Compound, Case, Functional, Remark, Result
TiN(111) + 1 ML O (next-layer N sites) + 1/3 ML H (on O), "reaction O-H* + MoCl5 → O-MoCl4* + HCl at a full inhibitor layer of trimethoxy(propyl)silane (bound by Si(nPr)(OMe)3 + H* → SiC5H13O2* + CH4O; 1.8 per nm²), surface cell area 1.62 nm²", rev-vdW-DF2//r2SCAN+rVV10, "not checked against measurements; from a constrained structure, not a true saddle; the adsorbed precursor is ionized, so this holds only at about one per cell", activation barrier relative to the adsorbed state 1.00 eV
amorphous SiO2 with 4.1 OH per nm², "reaction [C2H3O2]* + Ru(acac)2(CO)2 → [C2H3O2]Ru(acac)2(CO)* + CO (Ru(acac)2(CO)2 = bis(acetylacetonato)dicarbonylruthenium) at a full inhibitor layer of acetic acid (bound by AcOH + OH* → C2H3O2* + H2O; 3.4 per nm²), 1.45 nm² cell", ωB97M-V//r2SCAN+rVV10, not checked against measurements; an unconfirmed saddle; crowded by its periodic images; one patch of a glass that a learned potential made; the slab has a lower form, activation barrier relative to the adsorbed state 2.11 eV
"Mo(cht)(CO)2* on a-Si3N4 (4.3 NH2 and 4.3 NH per nm²), formed via Mo(cht)(CO)3 → Mo(cht)(CO)2* + CO", "reaction Mo(cht)(CO)2* + H2 → Mo(cht)(CO)(H2)* + CO, surface cell area 1.16 nm²", ωB97M-V//r2SCAN+rVV10, not checked against measurements; its edge-sharing tetrahedra may be unusually reactive; one patch of a glass that a learned potential made; the slab has a lower form, "activation barrier relative to the adsorbed state 1.86 eV; transition-state level, with the zero of energy at the separated reactants 1.77 eV; reaction energy to the adsorbed products, relative to the separated reactants 0.85 eV; reaction energy between isolated reactants and isolated products 1.03 eV; ΔE_des (gaseous product) 0.18 eV"
"OH-covered Cu2O(100) (5.6 bridging OH per nm²), a model for native Cu oxide", "reaction C6H11O* + H2O → C6H12O + OH* at a full inhibitor layer of 3-hexyne (bound by hexyne + H* → C6H11*; 2.8 per nm²), surface cell area 1.43 nm²", optB88-vdW//r2SCAN+rVV10, r2SCAN+rVV10 missed its lab check on layers' densities and losses; the adsorbed and transition states count from slightly different forms of the surface; the reference surface relaxed to a lower form, activation barrier relative to the adsorbed state 0.91 eV
(0001) face of 4H-SiC with a single hydrogen atom on every outermost silicon, "reaction Si-H* + HfCl4 → Si-HfCl3* + HCl, surface cell area 0.98 nm²", r2SCAN+rVV10, this method missed its lab check on barriers; on the hexagonally stacked one of this polytype's two terraces, "activation barrier relative to the adsorbed state 2.82 eV; transition-state level, with the zero of energy at the separated reactants 2.51 eV"
bare Mo(110), "reaction Ru(EtCp)2 → C14H17Ru* + H* (by C-H scission; Ru(EtCp)2 = bis(ethylcyclopentadienyl)ruthenium), 1.12 nm² cell", rev-vdW-DF2//r2SCAN+rVV10, r2SCAN+rVV10 missed its lab check on barriers; crowded by its periodic images; the adsorbed molecule has a nearly broken bond, activation barrier relative to the adsorbed state 0.32 eV
biaxially strained (+1.5%) clean Si(001)-(2×1), "reaction SiH4(g) → SiH3* + H* (dissociative adsorption) at the two atoms of one dimer (bare Si and bare Si), 2.44 nm² supercell", rev-vdW-DF2//r2SCAN+rVV10, r2SCAN+rVV10 missed its lab check on barriers, Ea from the adsorbed state 0.25 eV; ΔE‡ measured from the infinitely separated reactants -0.10 eV; reverse barrier 1.92 eV
clean ruthenium (0001) surface, "reaction benzotriazole → C6H4N3* + H* (by C-H scission), surface cell area 1.01 nm²", optB88-vdW//r2SCAN+rVV10, r2SCAN+rVV10 missed its lab check on barriers, "activation barrier relative to the adsorbed state 0.87 eV; transition-state level, with the zero of energy at the separated reactants -1.58 eV"